Computed values

## uncovered β-Mo2N (001) surface, ordered monolayer of the carboxylic acid C7H6O2 (R-COOH → RCOO* + ½ H2, R = phenyl), packing density 3.69 molecules/nm², 2 per supercell
rev-vdW-DF2 results
remark: this kind of calculation missed its lab check; r2SCAN+rVV10's magnetism here may be an artefact
coating thickness t (highest atom of the surface before coating to highest atom of the monolayer, H ignored): 6.6 Å

## bare (110)-oriented tungsten surface, ordered monolayer of the carboxylic acid C11H5F17O2 (R-COOH → RCOO* + ½ H2, R = 1H,1H,2H,2H-perfluorodecyl), packing density 2.36 molecules/nm², 1 per supercell
rev-vdW-DF2 results
remark: this kind of calculation missed its lab check; a carboxylate has bent over, and binds through its carbon too
coating thickness t (highest atom of the surface before coating to highest atom of the monolayer, H ignored): 10.4 Å

## bare rutile SnO2(110), ordered monolayer of the phosphonic acid C8H19O3P (R-PO(OH)2 → RPO3H* + H*, R = octyl, H* on a surface anion), packing density 4.66 molecules/nm², 2 per supercell
rev-vdW-DF2 results
remark: this kind of calculation missed its lab check; sensitive to the slab's thickness; not every molecule is bonded to the surface; a proton has passed between the heads, so the equation gives their average form
coating thickness t (highest atom of the surface before coating to highest atom of the monolayer, H ignored): 11.3 Å

## bare (111)-oriented silver surface, ordered monolayer of the phosphonic acid C12H27O3P (R-PO(OH)2 → RPO3* + H2, R = dodecyl), packing density 3.47 molecules/nm², 1 per supercell
rev-vdW-DF2 results
remark: this kind of calculation missed its lab check
coating thickness t (highest atom of the surface before coating to highest atom of the monolayer, H ignored): 12.9 Å